First-principles data

Compound	Symmetry	Case	Theory	Remark	Formation energy [eV atom⁻¹]
trigonal WMo$_3$S$_4$Se$_2$Te$_2$	P3m1	P3m1 chemical order, 8% hetero-pairs	mBEEF	doubtful: it includes the strain energy of another functional's geometry	-0.6